First-principles data

At the PBE0-D3(BJ)//ωB97X-D3(BJ) level, the gas-phase dissociative electron attachment e⁻ + HNEtMe → NHEt⁻ + CH3 (parent molecule: ethylmethylamine) (remark: not checked against measurements) shows a thermochemical threshold at 0 K of 2.92 eV.
According to CCSD(T)//ωB97X-D3(BJ), the gas-phase ion-pair formation e⁻ + GeMe(OH)2 → Ge(OH)2⁺ + CH3⁻ + e⁻ (remark: not checked against measurements) has a thermochemical threshold at 0 K of 10.70 eV.
According to PBE0-D3(BJ)//ωB97X-D3(BJ), the gas-phase dissociative electron attachment e⁻ + GaMe(SMe) → GaMe + SMe⁻ (remark: not checked against measurements) has a thermochemical threshold at 0 K of 0.20 eV.
According to ωB97M-V//ωB97X-D3(BJ), gas-phase dissociative attachment (e + W(NH2)2 → NH2 + W(NH2)⁻) (remark: not checked against measurements; a ground state's spin is unsure) has a thermochemical threshold at 0 K of 3.32 eV.
According to B2GP-PLYP-D3(BJ)//ωB97X-D3(BJ), the reaction TaF4(OH)(g) + e⁻ → TaF3(OH)⁺(g) + F(g) + 2e⁻ (remark: not checked against measurements) has a thermochemical threshold at 0 K of 12.98 eV.
According to PBE0-D3(BJ)//ωB97X-D3(BJ), the gas-phase dissociative ionization e⁻ + GaMe(NH2) → GaMe + NH2⁺ + 2 e⁻ (remark: not checked against measurements) has a thermochemical threshold at 0 K of 13.21 eV.
At the B2GP-PLYP-D3(BJ)//ωB97X-D3(BJ) level, the gas-phase dissociative ionization e⁻ + GaCl2(NSi2H6) → GaCl(NSi2H6)⁺ + Cl + 2 e⁻ (remark: not checked against measurements) shows a thermochemical threshold at 0 K of 11.50 eV.
At the r2SCAN-D4//ωB97X-D3(BJ) level, the electron-attachment-induced cleavage of vapor-phase TaCl4(OAc) into neutral TaCl3(OAc) and the atomic chlorine anion (remark: not checked against measurements) shows a thermochemical threshold at 0 K of 0.47 eV.
At the ωB97M-V//ωB97X-D3(BJ) level, the electron-attachment-induced cleavage of vapor-phase IrO2Cl into neutral IrO2 and the atomic chlorine anion (remark: not checked against measurements) shows a thermochemical threshold at 0 K of -0.26 eV.
At the B2GP-PLYP-D3(BJ)//ωB97X-D3(BJ) level, the gas-phase dissociative electron attachment e⁻ + SnMe2(vinyl) → SnMe(vinyl) + CH3⁻ (remark: not checked against measurements) shows a thermochemical threshold at 0 K of 1.54 eV.
At the B2GP-PLYP-D3(BJ)//ωB97X-D3(BJ) level, the dissociative attachment of a free electron to CoH(CO)3 (gas phase, products Co(CO)3⁻ and H) (remark: not checked against measurements; the double hybrid and the other functionals disagree) shows a thermochemical threshold at 0 K of -1.50 eV.
According to ωB97M-V//ωB97X-D3(BJ), the gas-phase dissociative electron attachment e⁻ + MoO2(Me-amd)2 → MoO(Me-amd)2 + O⁻ (Me-amd: N,N'-dimethylacetamidinato) (remark: not checked against measurements) has a thermochemical threshold at 0 K of 3.33 eV.
At the B2GP-PLYP-D3(BJ)//ωB97X-D3(BJ) level, Br⁺ fragment ion production via e⁻ + CHBrI → CHI + Br⁺ + 2e⁻ in the gas phase (remark: not checked against measurements; a ground state's spin is unsure) shows a thermochemical threshold at 0 K of 14.78 eV.
At the CCSD(T)//ωB97X-D3(BJ) level, Br⁺ fragment ion production via e⁻ + SnBrI3 → SnI3 + Br⁺ + 2e⁻ in the gas phase (remark: not checked against measurements) shows a thermochemical threshold at 0 K of 14.54 eV.
At the ωB97M-V//ωB97X-D3(BJ) level, the gas-phase dissociative electron attachment e⁻ + WFCl3 → WFCl2 + Cl⁻ (remark: not checked against measurements) shows a thermochemical threshold at 0 K of 0.20 eV.
At the PBE0-D3(BJ)//ωB97X-D3(BJ) level, the gas-phase dissociative ionization e⁻ + Zr(OEt)4 → Zr(OEt)3⁺ + OEt + 2 e⁻ (remark: not checked against measurements; a structure keeps a stray imaginary mode) shows a thermochemical threshold at 0 K of 10.35 eV.
According to ωB97M-V//ωB97X-D3(BJ), the reaction C2H5I(g) + e⁻ → C2H5⁺(g) + I(g) + 2e⁻ (parent molecule: iodoethane) has a thermochemical threshold at 0 K of 10.28 eV.
At the CCSD(T)//ωB97X-D3(BJ) level, the electron-attachment-induced cleavage of vapor-phase WO2I2 into neutral WOI2 and the atomic oxygen anion (remark: not checked against measurements; some of this molecule's thresholds have a large triples correction) shows a thermochemical threshold at 0 K of 5.63 eV.
At the PBE0-D3(BJ)//ωB97X-D3(BJ) level, the gas-phase dissociative electron attachment e⁻ + GeCl3(SMe) → GeCl3⁻ + SMe (remark: not checked against measurements) shows a thermochemical threshold at 0 K of -0.76 eV.
According to CCSD(T)//ωB97X-D3(BJ), the gas-phase dissociative ionization e⁻ + SiMe3(SH) → SiMe2(SH)⁺ + CH3 + 2 e⁻ (remark: not checked against measurements) has a thermochemical threshold at 0 K of 10.18 eV.
At the r2SCAN-D4//ωB97X-D3(BJ) level, electron-impact cracking of Ir(CO)(NO) gas to Ir(NO)⁺ + CO + 2e⁻ (remark: not checked against measurements; includes a large, rough spin-orbit shift) shows a thermochemical threshold at 0 K of 11.22 eV.
According to ωB97M-V//ωB97X-D3(BJ), the gas-phase dissociative electron attachment e⁻ + Ti(NH2)(NMe2)2 → Ti(NH2)(NMe2) + NMe2⁻ (remark: not checked against measurements; a structure keeps a stray imaginary mode) has a thermochemical threshold at 0 K of 3.07 eV.
At the PBE0-D3(BJ)//ωB97X-D3(BJ) level, the gas-phase dissociative electron attachment e⁻ + TeH(OSiMe3) → TeH + OSiMe3⁻ (remark: not checked against measurements) shows a thermochemical threshold at 0 K of -0.21 eV.
At the B2GP-PLYP-D3(BJ)//ωB97X-D3(BJ) level, the gas-phase dissociative ionization e⁻ + TeCl4 → TeCl3 + Cl⁺ + 2 e⁻ (remark: not checked against measurements) shows a thermochemical threshold at 0 K of 15.32 eV.
According to PBE0-D3(BJ)//ωB97X-D3(BJ), S⁺ fragment ion production via e⁻ + CrS2 → CrS + S⁺ + 2e⁻ in the gas phase (remark: not checked against measurements) has a thermochemical threshold at 0 K of 13.61 eV.
At the PBE0-D3(BJ)//ωB97X-D3(BJ) level, the gas-phase dissociative electron attachment e⁻ + AlF3(OMe2) → AlF2(OMe2) + F⁻ (remark: not checked against measurements) shows a thermochemical threshold at 0 K of 3.63 eV.
At the B2GP-PLYP-D3(BJ)//ωB97X-D3(BJ) level, the electron-attachment-induced cleavage of vapor-phase TiOBr2 into neutral TiBr2 and the atomic oxygen anion (remark: not checked against measurements) shows a thermochemical threshold at 0 K of 5.47 eV.
At the CCSD(T)//ωB97X-D3(BJ) level, the gas-phase dissociative electron attachment e⁻ + MoO2(OMe)2 → MoO2(OMe)⁻ + OCH3 (remark: not checked against measurements; some of this molecule's thresholds have a large triples correction) shows a thermochemical threshold at 0 K of 2.34 eV.
At the ωB97M-V//ωB97X-D3(BJ) level, the gas-phase ion-pair formation e⁻ + GaMeF2 → GaMeF⁺ + F⁻ + e⁻ (remark: not checked against measurements) shows a thermochemical threshold at 0 K of 9.39 eV.
At the r2SCAN-D4//ωB97X-D3(BJ) level, dissociative electron ionisation of isolated Co(CO)2(NO)(OH2) (products: Co(CO)2(OH2), NO⁺, 2 e⁻) (remark: not checked against measurements) shows a thermochemical threshold at 0 K of 12.01 eV.
According to CCSD(T)//ωB97X-D3(BJ), the gas-phase ion-pair formation e⁻ + Sb(vinyl)Cl2 → Sb(vinyl)Cl⁺ + Cl⁻ + e⁻ (remark: not checked against measurements) has a thermochemical threshold at 0 K of 7.60 eV.
According to PBE0-D3(BJ)//ωB97X-D3(BJ), the gas-phase dissociative ionization e⁻ + EtNH2 → NHEt + H⁺ + 2 e⁻ (parent molecule: ethylamine) has a thermochemical threshold at 0 K of 17.68 eV.